DFT results

Crystal; System; Functional; Remark; Result
OH-terminated amorphous Ta2O5 (4.7 OH nm⁻²); "reaction Ru(tmm)(CO)3 → Ru(tmm)(CO)2* + CO (Ru(tmm)(CO)3 = tricarbonyl(trimethylenemethane)ruthenium) at a full inhibitor layer of acetic acid (bound by AcOH + OH* → C2H3O2* + H2O; 3.9 per nm²), 1.27 nm² cell"; optB88-vdW//r2SCAN+rVV10; "not checked against measurements; one patch of a glass that a learned potential made; the reference layer relaxed to a lower form; the slab has a lower form"; energy change of reaction from isolated reactants to adsorbed products 0.21 eV
(101) surface of α-cristobalite SiO2 with a single-silanol density of 4.9 nm⁻²; "surface O atom (bonded to Si, and to Zr of the adsorbate; 0.3 Å below the adsorbate-free surface's top heavy atom) beside the adsorbed product of the step O-ZrCl3* + H2O → O-ZrCl2(OH)* + HCl (earlier: ZrCl4 binds at O-H and loses Cl as HCl), coverage 0.61 per nm²"; HSE06 ΔSCF on r2SCAN+rVV10 geometries; "its lab check passed, but had no case like this; the product may have lower forms"; "O 1s BE (vs. E_vac of the adsorbate-free surface, one-point calibration to experiment) 536.95 eV; O 1s BE shift from the substrate signal -1.00 eV"
SiH2I2 adsorbed on Si-terminated NiSi2(111); -; rev-vdW-DF2; this method missed its lab check on binding energies; "harmonic ΔG_ads at 200 °C, 10 Pa 0.75 eV; harmonic ΔG_ads at 300 °C, 10 Pa 1.00 eV; harmonic ΔG_ads at 400 °C, 10 Pa 1.26 eV"
amorphous InGaZnO4 quenched at 270 K/ps; "O atom (bonded to 1 Ga and 2 Zn; 3.65 Å from the defect) at interstitial H (charge +1; as a hydroxyl; nearest metals Zn at 2.3 Å, In at 2.5 Å, Zn at 2.8 Å, In at 2.9 Å and Zn at 3.1 Å)"; LAK on r2SCAN geometries; "such values missed their lab check; a learned potential made the glass"; ¹⁷O quadrupole coupling C_Q (eQV_zz/h) 4.50 MHz
an N vacancy near the interface of SiO2 on Si3N4; 3.6 Å into the amorphous Si3N4 from interface 2, at a site bonded to 3 Si; HISS; "one site in one model; shallow levels aren't counted"; "equilibrium trap charge state with E_F at E_v of a-Si3N4 1 e; equilibrium charge state at E_F = E_C in a-Si3N4 -2 e"
a free-standing (111) film of 5 cation layers cut from cubic P-43m HfO2; in-plane lattice relaxed, with areas as cut, bare, held to its symmetry; r2SCAN+rVV10; not checked against measurements; energy of the parent bulk crystal relative to the bulk monoclinic (P21/c) phase 152.1 meV per cation
the gas-phase reaction Ge(hfac)2 → Ge(hfac) + hfac; hfac: hexafluoroacetylacetonato; a collision-limit estimate on ωB97M-V//PBE0-D3(BJ); not checked against measurements; "upper limit of log10 k∞ (k∞ in s⁻¹) at 200 °C -14.8; upper limit of log10 k∞ (k∞ in s⁻¹) at 300 °C -8.5; upper limit of log10 k∞ (k∞ in s⁻¹) at 400 °C -4.1"
hexagonal wurtzite Al0.75Sc0.25N(0001) slab between the N-terminated (111) surfaces of two TaN electrodes shorted together; 8 cation planes thick, ordered alloy with zigzag chains of the rarer cation, rock-salt TaN strained to fit the film, abrupt single-domain model; PBEsol with a finer k-mesh on r2SCAN+rVV10 geometries; "the same calculation in r2SCAN+rVV10 missed its lab check; an electrode reconstructed; includes any change in the interface's bonding"; electron barrier with polarization pointing away from the electrode minus that with it pointing toward the electrode -0.39 eV
Cd single atom + V_S(top) + V_S(bottom), same column, in free-standing 1H-WS2 monolayer; where it lands, in a periodic sheet of 79 atoms; HSE06+rVV10 on r2SCAN+rVV10 geometries; -; "highest occupied level relative to vacuum on the atom side -5.68 eV; E_LUMO vs. vacuum level on the side with the atom -4.39 eV"
Si(110), with one H on each top Si atom; etch step (*Si)(*SiH)2SiH + HCl(g) → (*Si)(*SiH)2SiCl + H2(g) (HCl replacing H), 1.25 nm² cell; transition-state theory on HSE06-D3(BJ)//r2SCAN+rVV10 with a CCSD(T) cluster correction; r2SCAN+rVV10 missed its lab check on barriers; "common logarithm of the rate in s⁻¹ per empty site for crossing the barrier from the gas at 1 Torr and 25 °C -22.7; common logarithm of the rate in s⁻¹ per empty site for crossing the barrier from the gas at 1 Torr and 250 °C -11.5; common logarithm of the rate in s⁻¹ per empty site for crossing the barrier from the gas at 1 Torr and 600 °C -5.3; log10 of the elementary-step rate constant in s⁻¹ from the adsorbed state at T = 25 °C -15.6"
clean Mo(110); "Mo(CO)6 adsorbed on a full inhibitor layer of pivalic acid (bound by tBuCOOH → C5H9O* + O* + ½ H2; 2.6 per nm²), 1.54 nm² cell"; r2SCAN+rVV10; -; "shortest oxygen–hydrogen distance, from the molecule to an inhibitor 2.51 Å; precursor Mo height relative to the top of the undisturbed layer (highest heavy atom) 2.9 Å; net QTAIM (Bader) charge of the adsorbed species -0.03 e"
the reaction SiCl3OC(CH3)(CHC(CH3)(O))* → SiCl2OC(CH3)(CHC(CH3)(O))* + Cl* on Co/Si-terminated CoSi(100); -; harmonic transition-state theory on r2SCAN+rVV10//rev-vdW-DF2; "the same calculation in rev-vdW-DF2 missed its lab check on barriers; the slab's lower magnetic state isn't used"; "log10 of the reverse rate coefficient in s⁻¹ per surface site at 300 °C, for unit coverages of the reacting species -4.5; log10 of the reactive sticking probability at 300 °C 0.0"